DFT results

As4Hf3 (space group I-43d) by DFT (PBEsol) -> volume 18.6 Å³ per atom
SiTa (space group I-4m2) by DFT (PBE) -> density of states within about 0.2 eV of the Fermi level 0.531 states/eV per atom
F6LiRh (space group R-3) by DFT (r2SCAN) -> net moment 0.25 μB per atom
ordered Al0.5Ga0.5N (space group P3m1), -3% biaxial strain in (11-20), no Poisson relaxation by DFT (r2SCAN) (remark: without LO-TO splitting) -> top optical phonon 779 cm⁻¹
cubic SrTiO3 (space group Pm-3m) by optB88-vdW -> energy of formation -3.64 eV per atom [measured: formation enthalpy -398.9 kcal/mol]
GeSb2Te4 (GST124), ultrathin sheet by revPBE (remark: doubtful) -> electron affinity 4.79 eV
MnS2 (manganese disulfide) (space group Pnnm) by DFT-LDA (remark: not the ground state; doubtful: it includes the strain energy of another functional's geometry) -> energy relative to the pyrite structure -95.42 meV/atom
C3PbSi2 (space group P3m1), 1.5 GPa by HSE06@PBE -> calculated band gap 1.17 eV
Al2Ni2TiW (space group Imm2) by EAM (force field) -> volume 14.6 Å³ per atom
B2Fe2Y (space group I4/mmm) by r²SCAN+rVV10 -> net moment 0.38 μB per atom
BiClGa2 (space group P-6m2), constrained to the Ga2SbCl lattice by vdW-DF-C09 -> density of states within about 0.2 eV of the Fermi level 0.304 states/eV per atom
F8GePb2Sn (space group P4mm) by rVV10 -> volume 15.8 Å³ per atom
antifluorite lithium sulfide, (001) plane strained biaxially by -2% by HSE06@PBE -> calculated band gap 4.21 eV
BaO6PbTi2 (space group Fm-3m) by DFT (r2SCAN) -> volume 12.5 Å³ per atom
Li3NbS4 (space group P-43m), (001) plane strained biaxially by +2.25% by DFT (PBE) -> volume 29.6 Å³ per atom
C2HfO8Zr (space group I-4m2) by r²SCAN+rVV10 -> calculated band gap 4.84 eV
rock-salt strontium sulfide by DFT (PBE) -> hole mass (harmonic mean over directions) 0.535 m_e
B2NiPd (space group Pmn21) by DFT (PBE) -> density of states within about 0.2 eV of the Fermi level 0.381 states/eV per atom
ZrSe2 (zirconium diselenide), ultrathin sheet, constrained to the SnSe2 lattice by DFT (PBEsol) -> calculated band gap 0.54 eV
MnBr2 (space group C2/m) by HSEsol -> largest spin moment on one atom 4.540 μB [measured: MnBr2 (trigonal, P-3m1): ordered moment 5 μB (for Mn, 1.35 K)]
TiMnO4 (space group Cmmm) by DFT (PBE) -> energy of formation -2.42 eV per atom
InN3ScY (space group C2/m) by MS2 (remark: doubtful) -> hole mass (harmonic mean over directions) 0.512 m_e
N3Ru2Zr (space group I4/mmm) by PET-OMat-S (machine-learned potential) -> energy of formation -0.17 eV per atom
Ag2As2Ba (space group I4/mmm), uniaxial ε_[100] = +4.5%, ε⊥ = 0 by PET-MAD-S 1.6 (machine-learned potential) -> energy relative to the unstrained cell 13.46 meV/atom, uniaxial stress, positive in tension 3.902 GPa